First-principles data

formula	system	theory	remark	equilibrium charge state with EF = E_VBM of GaAs [e]	stable defect charge state at EF = EC of GaAs [e]
interstitial O close to the interface of Al₂O₃ on the Ga-terminated (001) surface of GaAs	1.0 Å into the amorphous Al2O3 from interface 2, the lower cation-terminated (001) face of GaAs against Al2O3, bonded to 1 Al + 2 Ga at charge +2, bonded to 1 Al + 2 Ga at charge -2	TASK	one site in one model; shallow levels aren't counted; includes a wider rearrangement of the stack; the defect moves or rebonds away from this site; its depth differs with its charge	2	-2